Computed values

## ordered Mn2FeSi0.5Ge2.5 in Immm
SevenNet-0 (machine-learned potential) results
bulk modulus K: 134 GPa